Calculated properties

formula & system & theory & remark & result \\
\hline
amorphous ternary oxide containing gallium and zinc in a mole ratio of 2 to 1 & O atom (bonded to 1 Ga and 3 Zn; 3.22 Å from the defect) at an O vacancy (charge +2; the missing O was bonded to 2 Ga and 1 Zn; nearest metals Zn at 1.8 Å, Ga at 2.1 Å, Ga at 2.6 Å, Zn at 3.0 Å and Ga at 3.3 Å) & r²SCAN & such values missed their lab check; a learned potential made the glass & electric quadrupole coupling constant C_Q of the O-17 nucleus 2.45 MHz; EFG asymmetry parameter η 0.40 \\
migration of H atoms through the bulk aluminum lattice & - & RPBE & the same calculation in r2SCAN missed its lab check & energy penalty for substitutional occupancy by H relative to its most stable state there 0.30 eV; relative energy of interstitial H, referenced to the most stable H state there 0.00 eV \\
H$_{2}$O + SiH$_{3}$(OH) reaction yielding SiH$_{2}$(OH)$_{2}$ + H$_{2}$ in water & un-ionized molecules at 1 M in pure water, without explicit solvation & ωB97M-V/SMD//B3LYP-D4 & checked against only a few measurements & Δ$_{r}$G(25 °C) -84.2 kJ/mol; ΔE$_{rxn}$ (electronic) -71.9 kJ/mol \\
amorphous ternary oxide containing gallium and zinc in a mole ratio of 1 to 1 & O atom (bonded to 2 Ga and 1 Zn at 1.84 to 2.07 Å), defect-free, melt-quenched sample 7 & LAK on r²SCAN geometries & such values missed their lab check; a learned potential made the glass & electric quadrupole coupling constant C_Q of the O-17 nucleus 4.69 MHz \\
gas-phase ligand exchange MoO2(acac)2 + SiH2I2 → MoO2(acac)I + SiH2IOC(CH3)(CHC(CH3)(O)) & acac: acetylacetonate & transition-state theory with Eckart tunneling on r²SCAN-D4//ωB97X-D3(BJ) & not checked against measurements; a far lower saddle may exist & log10 of the bimolecular rate constant in cm³/(molecule·s) at 100 °C (high-pressure limit) -21.6; log10 of the bimolecular rate constant in cm³/(molecule·s) at 200 °C (high-pressure limit) -20.6; log10 of the bimolecular rate constant in cm³/(molecule·s) at 300 °C (high-pressure limit) -19.9; log10 of the bimolecular rate constant in cm³/(molecule·s) at 400 °C (high-pressure limit) -19.4 \\
oxygen interstitial in the subsurface region of Ru(10$\bar{1}$1) & adsorbate density 15.1 O nm⁻² (10/cell), lowest-energy subsurface position of the weakest-bound atom for depths down to 2.15 Å, remaining adsorbates on the surface & r²SCAN+rVV10 on rescaled rev-vdW-DF2 geometries & the same calculation in rev-vdW-DF2 missed its lab check on pure metals & energy with respect to surface-adsorbed O 0.80 eV \\
non-crystalline MgSiO$_{3}$ & one N2 molecule, lowest-energy interstitial site of one cell, centre 2.5 Å from the nearest pristine host atom, shortest contact with the host N···Mg 2.44 Å & PBE0-D3(BJ) on r²SCAN+rVV10 geometries & not checked against measurements; a learned potential made the glass; bonds of the glass change & insertion energy (from the gas phase, negative when bound) 0.05 eV \\
reaction Rh(EtCp)(chd)* → Rh(cyclo[CH2CHCHCHCHCH])(EtCp)* + H* on Rh(111) precovered with 10.2 H per nm² & 1.57 nm² cell, chd: 1,3-cyclohexadiene & harmonic transition-state theory on rev-vdW-DF2 & this method missed its lab check on clean surfaces' barriers; any barrier to entering the layer is left out; may be too fast, as any rise to the separated fragments isn't counted & log10(s$_{r}$) at 300 °C, with s$_{r}$ the reactive sticking coefficient without blocking by the layer 0.0 \\